CdCN2 in R-3m, rhombohedral, (11-20) facet, 8.8 Å film by r²SCAN → surface energy 0.6 J m⁻²